Compound, Symmetry, System, Theory, Remark, ¹¹B isotropic HFCC [MHz], A_dip(¹¹B) (A∥ = A_iso + 2A_dip) [MHz]
h-BN, P63/mmc, "Mg on B's site next to N on B's site, at the measured lattice, charge 0, spin 1/2, about C1 symmetry, nucleus: B with 3 N at 1.43 to 1.47 Å, 2.45 Å from the atom with the most spin", HSE06, in a test radical the isotropic part was over 25% off the all-electron value, -3.10, 0.75